Computed values

[DFT-LDA] BaScZn₄ (Pmmm, orthorhombic): density of states within about 0.2 eV of the Fermi level = 0.702 states/eV per atom
[GGA-PBEsol] ZrAuGa (P63mc): resistivity at 300 K = 42.5 μΩ cm
[GGA-PBEsol] CdMg2S2Se (Cmc21): calculated band gap = 2.28 eV
[r²SCAN] Ca₄Au₂SbP (P2/m, monoclinic), in the unit cell of Ca₄Au₂AsP: mean distance to the nearest neighbour = 2.920 Å, mean distance from the Sb site to its 6 nearest neighbours = 2.995 Å
[SevenNet-l3i5 (machine-learned potential)] hafnon (HfSiO₄), under biaxial strain of +2% in the (110) plane, other dimensions fixed: lowest optical phonon at the zone centre (negative if imaginary) = 124.0 cm⁻¹
[DD-r2SCANH+SOC] AlSiTe₃ (P-31m, trigonal): calculated smallest direct gap = 1.861 eV
[r2SCAN+rVV10] ZrPt₂S₂Te₄ (P3m1, trigonal), P = 1.5 GPa: change in volume = -3.822 %
[MACE-MPA-0 (machine-learned potential)] ordered In₀.₈Al₀.₂N (R3m, rhombohedral): volume = 15.0 Å³ per atom